First-principles data

gaseous CuC9H19N2O in the saturated vapor over solid Cu2(C9H19N2O)2 (C9H19N2O has SMILES CCOC(=NC(C)C)[N-]C(C)C), P21/c molecular crystal with 2 formula units in the primitive unit cell by PBE0-D4//rev-vdW-DF2 (remark: the same calculation in rev-vdW-DF2 missed its lab check on differences between like compounds; melting and decomposition are ignored; this method overstates metal-organics' vapor pressures, on average over tenfold; a very soft mode may overstate the entropy and pressure) -> vapor mole fraction y_i at P_sat = 1 Torr 7.3e-25
gaseous In2(C6H12NO)2(Me)4 in the saturated vapor over solid In2(C6H12NO)2(Me)4 (C6H12NO has SMILES CC([O-])=NC(C)(C)C), molecular crystal, space group P-1, hypothetical packing copied from the Al analogue by r²SCAN+rVV10//rev-vdW-DF2 (remark: the same calculation in rev-vdW-DF2 missed its lab check on differences between like compounds; melting and decomposition are ignored) -> vapor mole fraction y_i at P_sat = 1 Torr 0.41
gaseous Al2(NMe2)4(Me)2 in the saturated vapor over solid Al2(NMe2)4(Me)2, molecular crystal, P21/c, Z = 4 per primitive cell, hypothetical packing taken from the Ga analogue, ordered model of a disordered structure by r²SCAN-D4//rev-vdW-DF2 (remark: the same calculation in rev-vdW-DF2 missed its lab check on differences between like compounds; melting and decomposition are ignored; this method overstates metal-organics' vapor pressures, on average over tenfold) -> vapor mole fraction y_i at P_sat = 1 Torr 1
gaseous Zr2(thd)2(OiPr)6 in the saturated vapor over solid Zr2(thd)2(OiPr)6, molecular crystal, space group P-1, 1 formula unit per primitive cell, an ordered model of a disordered crystal by rev-vdW-DF2 (remark: this method missed its lab check on differences between like compounds; melting and decomposition are ignored; this method overstates metal-organics' vapor pressures, on average over tenfold; a very soft mode may overstate the entropy and pressure; this functional's sublimation energies depend on the pseudopotentials) -> vapor mole fraction y_i at P_sat = 1 Torr 0.069
gaseous GaC12H33OSi3 in the saturated vapor over solid Ga2(C4H11OSi)2(CH2SiMe3)4 (C4H11OSi has SMILES C[Si](C)(C)C[O-], CH2SiMe3 has SMILES C[Si](C)(C)[CH2-]), P-1 molecular crystal with 2 formula units in the primitive unit cell by r²SCAN+rVV10//rev-vdW-DF2 (remark: the same calculation in rev-vdW-DF2 missed its lab check on differences between like compounds; melting and decomposition are ignored) -> vapor mole fraction y_i at P_sat = 1 Torr 0.00064
gaseous Pt2(CO)2Cl4 in the saturated vapor over solid Pt2(CO)2Cl4, molecular crystal, space group P42/m, 2 formula units per primitive cell by r²SCAN-D4//rev-vdW-DF2 (remark: the same calculation in rev-vdW-DF2 missed its lab check on differences between like compounds; melting and decomposition are ignored; this method overstates metal-organics' vapor pressures, on average over tenfold) -> vapor mole fraction y_i at P_sat = 1 Torr 1
gaseous Al2(C8H15N2)2(Et)4 in the saturated vapor over solid Al2(C8H15N2)2(Et)4 (C8H15N2 has SMILES CCC(C)N=C1CCC[N-]1), P21/c molecular crystal with 2 formula units in the primitive unit cell by PBE0-D4//rev-vdW-DF2 (remark: the same calculation in rev-vdW-DF2 missed its lab check on differences between like compounds; melting and decomposition are ignored; this method overstates metal-organics' vapor pressures, on average over tenfold) -> vapor mole fraction y_i at P_sat = 1 Torr 0.0062
gaseous InC12H27O3 in the saturated vapor over solid In2(OtBu)6, molecular crystal, space group P-1, Z = 1 per primitive cell, ordered model of a disordered crystal by r²SCAN-D4//rev-vdW-DF2 (remark: the same calculation in rev-vdW-DF2 missed its lab check on differences between like compounds; melting and decomposition are ignored; this method overstates metal-organics' vapor pressures, on average over tenfold; a very soft mode may overstate the entropy and pressure) -> vapor mole fraction y_i at P_sat = 1 Torr 3.2e-09
gaseous Os2(C5Me5)2H4 in the saturated vapor over solid Os2(C5Me5)2H4, P2/c molecular crystal with 2 formula units in the primitive unit cell by rev-vdW-DF2 (remark: this method missed its lab check on differences between like compounds; melting and decomposition are ignored; this method overstates metal-organics' vapor pressures, on average over tenfold; a very soft mode may overstate the entropy and pressure; this functional's sublimation energies depend on the pseudopotentials) -> vapor mole fraction y_i at P_sat = 1 Torr 1
gaseous ZnC19H37N3 in the saturated vapor over solid Zn2(C17H32N3)2(Et)2 (C17H32N3 has SMILES CCN(CC)C(=NC1CCCCC1)[N-]C1CCCCC1), molecular crystal, space group P-1 by r²SCAN+rVV10//rev-vdW-DF2 (remark: the same calculation in rev-vdW-DF2 missed its lab check on differences between like compounds; melting and decomposition are ignored; a very soft mode may overstate the entropy and pressure) -> vapor mole fraction y_i at P_sat = 1 Torr 1
gaseous InC7H17O2 in the saturated vapor over solid In2(mmp)2(Me)4, P21/c molecular crystal with 2 formula units in the primitive unit cell by r²SCAN+rVV10//rev-vdW-DF2 (remark: the same calculation in rev-vdW-DF2 missed its lab check on differences between like compounds; melting and decomposition are ignored) -> vapor mole fraction y_i at P_sat = 1 Torr 2.6e-05
gaseous TiC17H35NO5 in the saturated vapor over solid Ti2(C8H14NO2)2(OiPr)6 (C8H14NO2 has SMILES COCCN=C(C)C=C(C)[O-]), molecular solid of P-1 symmetry, primitive cell containing 1 formula unit, packing assumed from the corresponding zirconium compound by r²SCAN-D4//rev-vdW-DF2 (remark: the same calculation in rev-vdW-DF2 missed its lab check on differences between like compounds; melting and decomposition are ignored; this method overstates metal-organics' vapor pressures, on average over tenfold; a very soft mode may overstate the entropy and pressure) -> vapor mole fraction y_i at P_sat = 1 Torr 1